DFT results

Crystal	Symmetry	Case	Method	Remark	Result
HfTiIr2Si4	Pm	Zn-on-Si substitution (site 4 of 4), 6.25% Zn-doped, at a (001) biaxial strain of +2% (ordered structure's axes)	optB88-vdW	-	D(E) averaged from about 0.4 eV below to about 0.4 eV above EF 0.513 states/eV per atom
Pt5CdAs	P4/mmm	P-on-As substitution, 1/4 substitution	WC	doubtful: it includes the strain energy of another functional's geometry	substitutional energy -1.04 eV
In5P4Sb(11-20)	R3m	film thickness 8.5 Å	PET-OMAD-S+D3(BJ) (machine-learned potential)	-	surface energy γ 0.82 J m-2
RbMnTe2(1 0 0)	I-4m2	film thickness 8.6 Å	PBEsol	doubtful	electron spin polarization in an energy window around EF 71.45 %